Simulation summary

We ran r²SCAN on the neutral titanium vacancy (V_Ti) in TiMoMn₄ (F4̄3m, No. 216) (24-atom supercell) and found that its mean outward shift of the defect site's first shell of neighbours is -0.060 Å and its largest shift of a host atom is 0.138 Å.
When a neutral sulfur-on-lead antisite defect (S_Pb) (site 3 of 3) in PbCdS₂ (P1, No. 1) (24-atom supercell) is calculated with r²SCAN, the mean outward shift of the defect site's first shell of neighbours is -0.055 Å and the largest shift of a host atom is 0.487 Å.
When the neutral antimony vacancy (V_Sb) (next to 10 Ti) in Ti₁₀AuSb₅ (C2, No. 5) (32-atom supercell) is calculated with r²SCAN, the mean outward shift of the defect site's first shell of neighbours is -0.113 Å and the largest shift of a host atom is 0.356 Å.
We ran r²SCAN on a neutral nickel-on-manganese antisite defect (Ni_Mn) in MnNi₃ (I4/mmm, No. 139) (32-atom supercell) (remark: not the ground state) and found that its mean outward shift of the defect site's first shell of neighbours is -0.037 Å and its largest shift of a host atom is 0.040 Å.
When a neutral calcium-on-zinc antisite defect (Ca_Zn) (7-fold site) in Ca₂Zn₆Si₃ (P31m, No. 157) (33-atom supercell) is calculated with r²SCAN, the mean outward shift of the defect site's first shell of neighbours is 0.143 Å and the largest shift of a host atom is 0.247 Å.
We ran r²SCAN on a neutral zirconium-on-titanium antisite defect (Zr_Ti) (site 2 of 3) in ordered Zr₀.₂₅Ti₀.₇₅Fe (P4/mmm, No. 123) (32-atom supercell) and found that its mean outward shift of the defect site's first shell of neighbours is 0.044 Å and its largest shift of a host atom is 0.044 Å.
We ran r²SCAN+D3(BJ) on the neutral tellurium vacancy (V_Te) in 1T-hafnium ditelluride (P3̄m1, No. 164) (27-atom supercell) and found that its mean outward shift of the defect site's first shell of neighbours is 0.343 Å and its largest shift of a host atom is 0.349 Å.
When a neutral copper-on-palladium antisite defect (Cu_Pd) in Sc₄Pt₂PdCu (R3̄m, No. 166) (32-atom supercell) is calculated with r²SCAN, the mean outward shift of the defect site's first shell of neighbours is -0.015 Å and the largest shift of a host atom is 0.018 Å.
We ran r²SCAN on the neutral silicon vacancy (V_Si) (site 3 of 3) in ordered Si₀.₅Sn₀.₅ (P2/m, No. 10) (24-atom supercell) and found that its mean outward shift of the defect site's first shell of neighbours is -0.498 Å and its largest shift of a host atom is 2.435 Å.
When the neutral selenium vacancy (V_Se) (site 1 of 3) in barium triselenide (Pc, No. 7) (32-atom supercell) is calculated with GGA-PBEsol, the mean outward shift of the defect site's first shell of neighbours is -0.643 Å and the largest shift of a host atom is 0.833 Å.
When the neutral chlorine vacancy (V_Cl) in K₃InCl₆ (R3̄, No. 148) (30-atom supercell) is calculated with r²SCAN, the mean outward shift of the defect site's first shell of neighbours is -0.303 Å and the largest shift of a host atom is 1.369 Å.
When the neutral gallium vacancy (V_Ga) (8-fold site) in InGa₂Sn (P4/nmm, No. 129) (32-atom supercell) is calculated with GGA-PBEsol, the mean outward shift of the defect site's first shell of neighbours is -0.062 Å and the largest shift of a host atom is 0.100 Å.